| formula | method | remark | 0 K thermochemical limit for the reaction [eV] |
|---|---|---|---|
| O⁻ production by DEA to gas-phase SeOCl2 with SeCl2 as the neutral fragment | B2GP-PLYP-D3(BJ)//ωB97X-D3(BJ) | not checked against measurements | 2.29 |